Calculated properties

Crystal, Symmetry, Theory, Drude plasma energy ħΩ_p [eV], rms electron group velocity at EF [×10⁵ m/s], Interconnect figure of merit ρλ [×10⁻¹⁶ Ω m²], Minimum unscreened plasma frequency [eV], Largest principal plasma frequency [eV], ρ0λ along the best axis [×10⁻¹⁶ Ω m²]
orthorhombic Pt3Ge2, Pnma, r²SCAN, 3.66, 5.25, 20.7, 3.01, 4.41, 15.0
rhombohedral SrMgAu4Al2, R-3m, r²SCAN, 5.69, 9.05, 14.5, 3.54, 6.51, 11.6
monoclinic Mn2Pd6Sb, C2/m, r²SCAN, 3.48, 3.49, 15.7, 3.08, 3.88, 13.7
monoclinic SrBi3Ru4O14, C2, r²SCAN, 1.49, 2.27, 54.4, 1.08, 1.89, 34.6
monoclinic La4RuGa, C2/c, r²SCAN, 1.83, 2.47, 39.3, 1.66, 2.09, 30.7
monoclinic Hf4C2N, C2/m, r²SCAN, 3.39, 4.43, 19.9, 3.22, 3.51, 18.8
tetragonal Y12In3Al, P4/mmm, r²SCAN, 2.47, 3.14, 28.4, 2.31, 2.54, 26.6
Ca8IrIn2, C2/m, r²SCAN, 2.00, 2.33, 31.2, 1.75, 2.13, 27.8